Calculated properties

Within MACE-MPA-0 (machine-learned potential), PbRuBa2S6 in P4/mmm is found to have a lowest zone-center optical phonon frequency (negative if imaginary) of -237.1 cm⁻¹. Within HSE, Y4N2STe2 in C2/m (-0.8% uniaxial deformation along [001]) is found to have a maximum distance from Y to its first-shell neighbors of 2.331 Å and an average transverse strain of 0.222 %. TaCs3Se4 in I-42m was studied in r²SCAN, where its calculated bandgap energy equals 2.6 eV. Within GGA-PBEsol, Mo4N3 in C2/m (remark: without LO-TO splitting) is found to have a top zone-centre optical mode of 601 cm⁻¹. Ga2Ni2Sr in I4/mmm was studied in PBEsol+DMFT, where its maximum dynamically screened moment of a d shell in the paramagnetic state equals 0.088 μ_B, its maximum equal-time d-shell moment equals 0.977 μ_B and its quasiparticle mass enhancement equals 1.220. Within r²SCAN, ZnCaO2 in P21/m (at 2 gigapascals) is found to have an atomic volume of 12 Å^3/atom. Al3CuLiNiY3 in P-62c (ε_biax = +0.8% in the (0001) plane) was studied in r²SCAN, where its lattice parameter a equals 7.085 Å, its c-axis length equals 8.104 Å, its theoretical density equals 4.496 g cm⁻³, its nearest-neighbor distance averaged over all atoms equals 2.728 Å, its min. Cu–1NN distance equals 2.806 Å and its maximum distance from Cu to its first-shell neighbors equals 2.957 Å. Al4Mn in I4/m was studied in DFT-LDA (remark: doubtful: it relaxed to a cell whose proportions differ from the given one's by over 8%), where its total magnetic moment per atom equals 0.0 μ_B/atom.